Crystal	Symmetry	Case	Functional	Result	experimental value
Co-Pt-Pd compound Co₉Pt₂Pd	No. 123	-	SevenNet-l3i5 (machine-learned potential)	shear modulus (Hill average) 92.68 GPa; Young's modulus (Hill average) 239.6 GPa; elastic constant C11 273.7 GPa; elastic constant C12 149.4 GPa; elastic constant C13 155.4 GPa; elastic constant C33 265.3 GPa	-
GaAl₂AsSb₂	No. 6	-	PET-OMat-S (machine-learned potential)	shear modulus (Hill average) 30.94 GPa; Young's modulus (Hill average) 77.32 GPa; Poisson's ratio (Hill average) 0.249; Vickers hardness (empirical estimate) 4.672 GPa; longitudinal speed of sound in a polycrystal 4.595 km/s; transverse speed of sound in a polycrystal 2.655 km/s	-
Zn₃SeTe₂	No. 44	-	Stillinger-Weber (force field)	shear modulus (Hill average) 28.30 GPa; Young's modulus (Hill average) 74.73 GPa; Poisson's ratio (Hill average) 0.320; longitudinal speed of sound in a polycrystal 4.390 km/s; transverse speed of sound in a polycrystal 2.258 km/s; elastic Debye temperature 252.7 K	-
MgPb2S3	Pmn21	-	PET-OMAD-S (machine-learned potential)	shear modulus (Hill average) 21.69 GPa; Young's modulus (Hill average) 55.31 GPa; Poisson's ratio (Hill average) 0.275; longitudinal speed of sound in a polycrystal 3.365 km/s; transverse speed of sound in a polycrystal 1.874 km/s; elastic Debye temperature 215.5 K	-
Ge₄SSeTe₂	No. 12	-	PET-OMAD-S (machine-learned potential)	shear modulus (Hill average) 31.92 GPa; Young's modulus (Hill average) 81.12 GPa; Poisson's ratio (Hill average) 0.271; longitudinal speed of sound in a polycrystal 4.130 km/s; transverse speed of sound in a polycrystal 2.317 km/s; elastic Debye temperature 270.2 K	-
wurtzite gallium(III) arsenide	No. 186	-	GFN1-xTB (tight binding)	shear modulus (Hill average) 27.46 GPa; Young's modulus (Hill average) 70.26 GPa; elastic constant C11 94.39 GPa; elastic constant C12 35.75 GPa; elastic constant C13 25.40 GPa; elastic constant C33 116.3 GPa	GaAs (F-43m): Young's modulus 123 GPa; GaAs (phase not stated): shear modulus 46.6 GPa (isotropic average)
wurtzite cadmium(II) telluride	-	Cmc2₁ starting structure	MACE-MPA-0 (machine-learned potential)	shear modulus (Hill average) 11.72 GPa; Young's modulus (Hill average) 31.44 GPa; elastic constant C11 49.78 GPa; elastic constant C12 28.60 GPa; elastic constant C13 20.29 GPa; elastic constant C33 60.01 GPa	CdTe (F-43m): shear modulus 14.2 GPa; CdTe (zincblende, F-43m): Young's modulus 37 GPa
tin monotelluride	No. 225	at the lattice parameters of GeTe	PBEsol	shear modulus (Hill average) 27.68 GPa; Young's modulus (Hill average) 76.07 GPa; elastic constant C11 268.5 GPa; elastic constant C12 16.85 GPa; elastic constant C44 2.24 GPa; Poisson's ratio (Hill average) 0.374	-